DFT results

According to CCSD(T)//ωB97X-D3(BJ), the gas-phase dissociative ionization e⁻ + SbOBr2 → SbOBr + Br⁺ + 2 e⁻ (remark: not checked against measurements) has a thermochemical threshold energy at 0 K of 12.67 eV.